Computed values

(Y, Nb)-codoped t-ZrO₂ (P42/nmc) with dopants on 12.5% and 12.5% of cation sites, respectively, zero stress, one Zr₂₄Y₄Nb₄O₆₄ special quasirandom structure (SQS); LDA (remark: not checked against measurements); average ion-clamped dielectric constant ε∞ 5.57
tetragonal (P42/nmc) Hf0.5Zr0.5O2 with Gd on 3.12% of the cation sites and F on 1.56% of the anion sites, stress-free, one quasi-random Zr16Hf15GdO63F cell; r²SCAN+rVV10 (remark: not checked against measurements); average ion-clamped dielectric constant ε∞ 4.89
charge-compensated Y-doped tetragonal ZrO₂ (P42/nmc) with Y on 12.5% of cation sites and vacancies on 3.12% of O sites, coherent with the (001) plane of the polar phase at +2% biaxial strain, in its own most stable orientation, one SQS supercell (Zr₂₈Y₄O₆₂); r²SCAN+rVV10 (remark: not checked against measurements; the tetragonal cell is distorted, and is tetragonal only on average); average ion-clamped dielectric constant ε∞ 4.82
Sr-doped monoclinic Hf₀.₇₅Zr₀.₂₅O₂ (P21/c) with Sr on 6.25% of cation sites and charge-compensating vacancies on 3.12% of O sites, zero stress, one Hf₂₃Zr₇Sr₂O₆₂ special quasirandom structure (SQS); LDA (remark: not checked against measurements); average ion-clamped dielectric constant ε∞ 4.95
P21/c monoclinic phase of ZrO₂ with Gd dopants on 3.12% of cation sites and Nb co-dopants on 3.12%, zero stress, one Zr₃₀GdNbO₆₄ special quasirandom structure (SQS); r²SCAN+rVV10 (remark: not checked against measurements); average ion-clamped dielectric constant ε∞ 4.93
Pca2₁ ZrO₂ with 6.25% Te on the cation sites, zero stress, one Zr₃₀Te₂O₆₄ special quasirandom structure (SQS); HSE06 (remark: not checked against measurements); average ion-clamped dielectric constant ε∞ 4.79
polar orthorhombic (Pca21) HfO2 with Al on 6.25% of the cation sites, Ti on 3.12% of the cation sites and compensating vacancies on 1.56% of the O sites, stress-free, one quasi-random Hf29Al2TiO63 cell; PBEsol (remark: not checked against measurements); average ion-clamped dielectric constant ε∞ 5.09
charge-compensated Ca-doped tetragonal ZrO₂ (P42/nmc) with Ca on 6.25% of cation sites and vacancies on 3.12% of O sites, zero stress, one Zr₃₀Ca₂O₆₂ special quasirandom structure (SQS); HSE06 (remark: not checked against measurements; the tetragonal cell is distorted, and is tetragonal only on average; the cell is held, and may deform if free); average ion-clamped dielectric constant ε∞ 4.59
polar orthorhombic (Pca21) ZrO2 with Pb on 6.25% of the cation sites and compensating vacancies on 3.12% of the O sites, stress-free, one quasi-random Zr30Pb2O62 cell; PBEsol (remark: not checked against measurements); average ion-clamped dielectric constant ε∞ 5.65
charge-compensated Ba-doped tetragonal ZrO₂ (P42/nmc) with Ba on 9.38% of cation sites and vacancies on 4.69% of O sites, zero stress, one Zr₂₉Ba₃O₆₁ special quasirandom structure (SQS); HSE06 (remark: not checked against measurements; the tetragonal cell is distorted, and is tetragonal only on average); average ion-clamped dielectric constant ε∞ 4.59
ZrO₂:(Sr,Mo) in the polar Pca2₁ phase, on 6.25% and 6.25% of cation sites respectively, zero stress, one Zr₂₈Sr₂Mo₂O₆₄ special quasirandom structure (SQS); r2SCAN (remark: not checked against measurements; the polar phase is strongly distorted); average ion-clamped dielectric constant ε∞ 5.09
tetragonal (P42/nmc) HfO2 with Y on 6.25% of the cation sites, Gd on 6.25% of the cation sites and compensating vacancies on 3.12% of the O sites, stress-free, one quasi-random Hf28Y2Gd2O62 cell; HSE06 (remark: not checked against measurements; the tetragonal cell is distorted, and is tetragonal only on average); average ion-clamped dielectric constant ε∞ 4.35
polar orthorhombic ZrO₂ (space group 29) with cation-site Cr at 12.5% and compensating O vacancies on 3.12% of the O sublattice, zero stress, one Zr₂₈Cr₄O₆₂ special quasirandom structure (SQS); LDA (remark: not checked against measurements); average ion-clamped dielectric constant ε∞ 5.83
La-doped ferroelectric orthorhombic ZrO₂ (Pca2_1, 12.5% of cation sites) with charge-compensating vacancies on 3.12% of the O sites and the dopants successively filling adjacent cation planes perpendicular to the a axis, variable-cell relaxation to zero stress, Zr₂₈La₄O₆₂ supercell; r2SCAN (remark: not checked against measurements; a more distorted form of the stress-free polar phase is lower); average ion-clamped dielectric constant ε∞ 4.93
charge-compensated La-doped tetragonal ZrO₂ (P42/nmc) with La on 6.25% of cation sites and vacancies on 1.56% of O sites, coherent with the (001) plane of the polar phase at -1% biaxial strain, in its own most stable orientation, one SQS supercell (Zr₃₀La₂O₆₃); r²SCAN+rVV10 (remark: not checked against measurements); average ion-clamped dielectric constant ε∞ 5.04
polar orthorhombic (Pca21) ZrO2 with Ga on 6.25% of the cation sites and Nb on 6.25% of the cation sites, stress-free, one quasi-random Zr28Ga2Nb2O64 cell; LDA (remark: not checked against measurements); average ion-clamped dielectric constant ε∞ 5.57
monoclinic (P21/c) Hf0.5Zr0.5O2 with Ga on 18.8% of the cation sites and compensating vacancies on 4.69% of the O sites, stress-free, one quasi-random Hf13Zr13Ga6O61 cell; LDA (remark: not checked against measurements; the cell is held, and may deform if free); average ion-clamped dielectric constant ε∞ 4.92
polar orthorhombic (Pca21) HfO2 with N on 3.12% of the anion sites and F on 3.12% of the anion sites, stress-free, Hf32O60N2F2 cell; r²SCAN+rVV10 (remark: not checked against measurements); average ion-clamped dielectric constant ε∞ 4.76
tetragonal (P42/nmc) ZrO2 with Zn on 3.12% of the cation sites and compensating vacancies on 1.56% of the O sites, clamped to the polar phase's (111) plane at +2% biaxial strain, in its own lowest orientation, one quasi-random Zr31ZnO63 cell; PBEsol (remark: not checked against measurements; the tetragonal cell is distorted, and is tetragonal only on average); average ion-clamped dielectric constant ε∞ 5.44
charge-compensated Mg-doped tetragonal Hf₀.₅Zr₀.₅O₂ (P42/nmc) with Mg on 9.38% of cation sites and vacancies on 4.69% of O sites, zero stress, one Zr₁₅Hf₁₄Mg₃O₆₁ special quasirandom structure (SQS); r2SCAN (remark: not checked against measurements; the tetragonal cell is distorted, and is tetragonal only on average); average ion-clamped dielectric constant ε∞ 4.71
P21/c monoclinic phase of ZrO₂ with Ga dopants on 3.12% of cation sites and Ta co-dopants on 3.12%, zero stress, one Zr₃₀GaTaO₆₄ special quasirandom structure (SQS); LDA (remark: not checked against measurements); average ion-clamped dielectric constant ε∞ 5.31
charge-compensated Ba-doped tetragonal Hf₀.₅Zr₀.₅O₂ (P42/nmc) with Ba on 3.12% of cation sites and vacancies on 1.56% of O sites, zero stress, one Zr₁₆Hf₁₅BaO₆₃ special quasirandom structure (SQS); PBEsol (remark: not checked against measurements; the tetragonal cell is distorted, and is tetragonal only on average); average ion-clamped dielectric constant ε∞ 5.35
polar orthorhombic (Pca21) HfO2 with Sc on 6.25% of the cation sites and W on 3.12% of the cation sites, stress-free, one quasi-random Hf29Sc2WO64 cell; r²SCAN+rVV10 (remark: not checked against measurements); average ion-clamped dielectric constant ε∞ 4.81
monoclinic HfO₂ of space group P21/c doped with Y (12.5% of cation sites) and Si (6.25% of cation sites), compensated by vacancies on 3.12% of O sites, zero stress, one Hf₂₆Y₄Si₂O₆₂ special quasirandom structure (SQS); r²SCAN+rVV10 (remark: not checked against measurements); average ion-clamped dielectric constant ε∞ 4.34
charge-compensated Zn-doped tetragonal Hf₀.₅Zr₀.₅O₂ (P42/nmc) with Zn on 3.12% of cation sites and vacancies on 1.56% of O sites, coherent with the (111) plane of the polar phase at -2% biaxial strain, in its own most stable orientation, one SQS supercell (Zr₁₆Hf₁₅ZnO₆₃); LDA (remark: not checked against measurements; the tetragonal cell is distorted, and is tetragonal only on average); average ion-clamped dielectric constant ε∞ 5.28
Pca2₁ HfO₂ with 3.12% Ti on the cation sites, zero stress, one Hf₃₁TiO₆₄ special quasirandom structure (SQS); r²SCAN+rVV10 (remark: not checked against measurements); average ion-clamped dielectric constant ε∞ 4.80
ZrO₂ in the monoclinic P21/c phase, Al substituting on 12.5% of cation sites and F on 6.25% of anion sites, zero stress, one Zr₂₈Al₄O₆₀F₄ special quasirandom structure (SQS); r2SCAN (remark: not checked against measurements); average ion-clamped dielectric constant ε∞ 4.54
Bi-doped monoclinic ZrO₂ (P21/c) with Bi on 6.25% of cation sites and charge-compensating vacancies on 1.56% of O sites, zero stress, one Zr₃₀Bi₂O₆₃ special quasirandom structure (SQS); r²SCAN+rVV10 (remark: not checked against measurements); average ion-clamped dielectric constant ε∞ 5.00
tetragonal (P42/nmc) Hf0.5Zr0.5O2 with Ce on 12.5% of the cation sites, clamped to the polar phase's (111) plane at +2% biaxial strain, in its own lowest orientation, one quasi-random Hf14Zr14Ce4O64 cell; PBEsol (remark: not checked against measurements; the tetragonal cell is distorted, and is tetragonal only on average); average ion-clamped dielectric constant ε∞ 5.67
tetragonal (P42/nmc) HfO2 with Ca on 3.12% of the cation sites and compensating vacancies on 1.56% of the O sites, clamped to the polar phase's (111) plane at +2% biaxial strain, in its own lowest orientation, one quasi-random Hf31CaO63 cell; LDA (remark: not checked against measurements; the tetragonal cell is distorted, and is tetragonal only on average); average ion-clamped dielectric constant ε∞ 5.08
monoclinic Hf₀.₅Zr₀.₅O₂ of space group P21/c doped with Gd (3.12% of cation sites) and Sc (3.12% of cation sites), compensated by vacancies on 1.56% of O sites, zero stress, one Hf₁₅Zr₁₅GdScO₆₃ special quasirandom structure (SQS); HSE06 (remark: not checked against measurements); average ion-clamped dielectric constant ε∞ 4.34
(Lu, Ta)-codoped t-HfO₂ (P42/nmc) with dopants on 3.12% and 3.12% of cation sites, respectively, zero stress, one Hf₃₀LuTaO₆₄ special quasirandom structure (SQS); r2SCAN (remark: not checked against measurements; the tetragonal cell is distorted, and is tetragonal only on average; the cell is held, and may deform if free); average ion-clamped dielectric constant ε∞ 4.71